First-principles data

formula; case; functional; IP [eV]
WS2; two-dimensional structure; PBE+D3(BJ); 5.65